Relaxed structures from a DFT study of WSe2 (P63/mmc); 2H polytype, in tension along [10-10]

They can include metastable forms, forms that only their symmetry keeps from distorting, and reference structures, such as a clean host or a free molecule. Many lattices were held, and may come from another functional.

The crystal (WSe2), relaxed in r2SCAN+rVV10 with its tensile strain held at 1% and its other strains free:
{"group": "Cmcm", "cell": {"a": 3.295, "b": 5.775, "c": 13.152}, "sites": [["Se", "8f", 0, 0.3341, 0.1237], ["W", "4c", 0, 0.3333, 0.75]]}

The crystal (WSe2), relaxed in r2SCAN+rVV10 with its tensile strain held at 2.5% and its other strains free:
{"group": "Cmcm", "cell": {"a": 3.285, "b": 5.861, "c": 13.117}, "sites": [["Se", "8f", 0, 0.3357, 0.6239], ["W", "4c", 0, 0.3327, 0.25]]}

The crystal (WSe2), relaxed in r2SCAN+rVV10 with its tensile strain held at 5% and its other strains free:
{"group": "Cmcm", "cell": {"a": 3.272, "b": 6.004, "c": 13.05}, "sites": [["Se", "8f", 0, 0.3386, 0.1242], ["W", "4c", 0, 0.3312, 0.75]]}

The crystal (WSe2), relaxed in r2SCAN+rVV10 with its tensile strain held at 7.5% and its other strains free:
{"group": "Cmcm", "cell": {"a": 3.259, "b": 6.147, "c": 12.973}, "sites": [["Se", "8f", 0, 0.3414, 0.1244], ["W", "4c", 0, 0.3293, 0.75]]}

The crystal (WSe2), relaxed in r2SCAN+rVV10 with its tensile strain held at 10% and its other strains free:
{"group": "Cmcm", "cell": {"a": 3.246, "b": 6.29, "c": 12.903}, "sites": [["Se", "8f", 0, 0.3429, 0.6247], ["W", "4c", 0, 0.3284, 0.25]]}

The crystal (WSe2), relaxed in r2SCAN+rVV10 with its tensile strain held at 12.5% and its other strains free:
{"group": "Cmcm", "cell": {"a": 3.233, "b": 6.433, "c": 12.841}, "sites": [["Se", "8f", 0, 0.3441, 0.1249], ["W", "4c", 0, 0.3275, 0.75]]}

The crystal (WSe2), relaxed in r2SCAN+rVV10 with its tensile strain held at 15% and its other strains free:
{"group": "Cmcm", "cell": {"a": 3.218, "b": 6.576, "c": 12.796}, "sites": [["Se", "8f", 0, 0.3459, 0.1252], ["W", "4c", 0, 0.3263, 0.75]]}

The crystal (WSe2), relaxed in r2SCAN+rVV10 with its tensile strain held at 17.5% and its other strains free:
{"group": "Cmcm", "cell": {"a": 3.206, "b": 6.719, "c": 12.754}, "sites": [["Se", "8f", 0, 0.3487, 0.1256], ["W", "4c", 0, 0.3231, 0.75]]}

The crystal (WSe2), relaxed in r2SCAN+rVV10 with its tensile strain held at 20% and its other strains free:
{"group": "Cmcm", "cell": {"a": 3.192, "b": 6.862, "c": 12.712}, "sites": [["Se", "8f", 0, 0.3513, 0.1259], ["W", "4c", 0, 0.3199, 0.75]]}

The crystal (WSe2), relaxed in r2SCAN+rVV10 with its tensile strain held at 22.5% and its other strains free:
{"group": "Cmcm", "cell": {"a": 3.181, "b": 7.005, "c": 12.656}, "sites": [["Se", "8f", 0, 0.3523, 0.126], ["W", "4c", 0, 0.3176, 0.75]]}

The crystal (WSe2), relaxed in r2SCAN+rVV10 with its tensile strain held at 25% and its other strains free:
{"group": "Cmcm", "cell": {"a": 3.167, "b": 7.147, "c": 12.598}, "sites": [["Se", "8f", 0, 0.3541, 0.1259], ["W", "4c", 0, 0.3138, 0.75]]}

The crystal (WSe2), relaxed in r2SCAN+rVV10 with its tensile strain held at 30% and its other strains free:
{"group": "Cmcm", "cell": {"a": 3.15, "b": 7.433, "c": 12.515}, "sites": [["Se", "8f", 0, 0.3568, 0.1255], ["W", "4c", 0, 0.3043, 0.75]]}

The crystal (WSe2), relaxed in r2SCAN+rVV10 with its tensile strain held at 32.5% and its other strains free:
{"group": "Cmcm", "cell": {"a": 3.144, "b": 7.576, "c": 12.522}, "sites": [["Se", "8f", 0, 0.3568, 0.6255], ["W", "4c", 0, 0.2992, 0.25]]}

The crystal (WSe2), relaxed in r2SCAN+rVV10 with its tensile strain held at 27.5% and its other strains free:
{"group": "Cmcm", "cell": {"a": 3.159, "b": 7.29, "c": 12.55}, "sites": [["Se", "8f", 0, 0.3555, 0.1257], ["W", "4c", 0, 0.3094, 0.75]]}

The crystal (WSe2), relaxed in rev-vdW-DF2 with its tensile strain held at 1% and its other strains free:
{"group": "Cmcm", "cell": {"a": 3.298, "b": 5.78, "c": 13.21}, "sites": [["Se", "8f", 0, 0.3339, 0.6233], ["W", "4c", 0, 0.3336, 0.25]]}

The crystal (WSe2), relaxed in rev-vdW-DF2 with its tensile strain held at 2.5% and its other strains free:
{"group": "Cmcm", "cell": {"a": 3.289, "b": 5.865, "c": 13.174}, "sites": [["Se", "8f", 0, 0.3354, 0.1235], ["W", "4c", 0, 0.3331, 0.75]]}

The crystal (WSe2), relaxed in rev-vdW-DF2 with its tensile strain held at 5% and its other strains free:
{"group": "Cmcm", "cell": {"a": 3.276, "b": 6.008, "c": 13.102}, "sites": [["Se", "8f", 0, 0.3386, 0.1238], ["W", "4c", 0, 0.3314, 0.75]]}

The crystal (WSe2), relaxed in rev-vdW-DF2 with its tensile strain held at 7.5% and its other strains free:
{"group": "Cmcm", "cell": {"a": 3.264, "b": 6.151, "c": 13.027}, "sites": [["Se", "8f", 0, 0.341, 0.124], ["W", "4c", 0, 0.3302, 0.75]]}

The crystal (WSe2), relaxed in rev-vdW-DF2 with its tensile strain held at 10% and its other strains free:
{"group": "Cmcm", "cell": {"a": 3.251, "b": 6.295, "c": 12.957}, "sites": [["Se", "8f", 0, 0.3447, 0.6243], ["W", "4c", 0, 0.3275, 0.25]]}

The crystal (WSe2), relaxed in rev-vdW-DF2 with its tensile strain held at 12.5% and its other strains free:
{"group": "Cmcm", "cell": {"a": 3.239, "b": 6.438, "c": 12.894}, "sites": [["Se", "8f", 0, 0.3465, 0.6246], ["W", "4c", 0, 0.3263, 0.25]]}

The crystal (WSe2), relaxed in rev-vdW-DF2 with its tensile strain held at 15% and its other strains free:
{"group": "Cmcm", "cell": {"a": 3.227, "b": 6.581, "c": 12.84}, "sites": [["Se", "8f", 0, 0.3472, 0.625], ["W", "4c", 0, 0.3262, 0.25]]}

The crystal (WSe2), relaxed in rev-vdW-DF2 with its tensile strain held at 17.5% and its other strains free:
{"group": "Cmcm", "cell": {"a": 3.215, "b": 6.724, "c": 12.776}, "sites": [["Se", "8f", 0, 0.3507, 0.6251], ["W", "4c", 0, 0.3224, 0.25]]}

The crystal (WSe2), relaxed in rev-vdW-DF2 with its tensile strain held at 20% and its other strains free:
{"group": "Cmcm", "cell": {"a": 3.203, "b": 6.867, "c": 12.72}, "sites": [["Se", "8f", 0, 0.3517, 0.6254], ["W", "4c", 0, 0.3207, 0.25]]}

The crystal (WSe2), relaxed in rev-vdW-DF2 with its tensile strain held at 22.5% and its other strains free:
{"group": "Cmcm", "cell": {"a": 3.19, "b": 7.01, "c": 12.67}, "sites": [["Se", "8f", 0, 0.356, 0.1255], ["W", "4c", 0, 0.3156, 0.75]]}

The crystal (WSe2), relaxed in rev-vdW-DF2 with its tensile strain held at 25% and its other strains free:
{"group": "Cmcm", "cell": {"a": 3.182, "b": 7.153, "c": 12.617}, "sites": [["Se", "8f", 0, 0.3552, 0.6257], ["W", "4c", 0, 0.3151, 0.25]]}

The crystal (WSe2), relaxed in rev-vdW-DF2 with its tensile strain held at 30% and its other strains free:
{"group": "Cmcm", "cell": {"a": 3.162, "b": 7.439, "c": 12.538}, "sites": [["Se", "8f", 0, 0.359, 0.6254], ["W", "4c", 0, 0.3048, 0.25]]}

The crystal (WSe2), relaxed in rev-vdW-DF2 with its tensile strain held at 32.5% and its other strains free:
{"group": "Cmcm", "cell": {"a": 3.153, "b": 7.582, "c": 12.522}, "sites": [["Se", "8f", 0, 0.3603, 0.6252], ["W", "4c", 0, 0.2989, 0.25]]}

The crystal (WSe2), relaxed in rev-vdW-DF2 with its tensile strain held at 27.5% and its other strains free:
{"group": "Cmcm", "cell": {"a": 3.171, "b": 7.296, "c": 12.568}, "sites": [["Se", "8f", 0, 0.3578, 0.1254], ["W", "4c", 0, 0.3094, 0.75]]}
